Simulation summary

With DFT-r2SCAN, we obtain for Nb2N in I41/amd a crystal density of 8.314 g/cm^3, a ⟨dNN⟩ of 2.157 angstrom, a unit-cell parameter a of 4.414 angstrom, a cell length c of 8.194 angstrom and an avg. NN distance at the Nb site (3 neighbors) of 2.192 angstrom. When Nb2N (phase not stated) is measured, the density is 8.31 g/cm³ (X-ray).

Calculations on In2AgBr7 in R-3m, No. 166 with vdW-DF-cx yield a formation energy from the elements of -0.7 eV atom⁻¹.

Calculations on CsNaMgPb in Ama2 (+1.5% uniaxial strain along [001], other dimensions held) with DFT-r2SCAN yield a ⟨dNN⟩ of 3.256 angstrom, a shortest center-to-vertex distance in the Pb coordination polyhedron of 2.833 angstrom and a maximum first-shell bond length around lead of 2.833 angstrom.

Calculations on Ga3CuAs2Se2 in P-4m2, No. 115 with DFT-PBEsol yield an elastic tensor component C44 of 45.26 GPa, a ν (Hill average) of 0.284, an isotropic aggregate VP of 4.597 km s⁻¹, a vt (polycrystal) of 2.525 km s⁻¹ and a θD from elastic constants of 298.6 K.

With PBEsol+DMFT, we obtain for Au5Fe3 in Cmmm, No. 65 a max. long-lived d moment (PM state) of 2.793 Bohr magnetons and a maximum short-time (τ = 0) d-shell moment of 2.881 Bohr magnetons.

Calculations on Ga4ZnMnO8 in F-43m, No. 216 ((111)-plane biaxial strain: +2%, cell clamped out of plane) with DFT-r2SCAN (remark: doubtful) yield a hole eff. mass (directional harmonic avg.) of 1.968 m_e.

With SG4, we obtain for Ta4BaC6 in P4/mmm, No. 123 (+2% uniaxial deformation along [110]) a theoretical band gap of 0.0 eV.

Calculations on GeSiO4 in C222_1, No. 20 (biaxial ε∥ = +0.5%, (010) plane) with DFT-PBEsol yield a maximum first-shell bond length around oxygen of 1.742 angstrom and an out-of-plane strain normal to (010) of -0.110 %.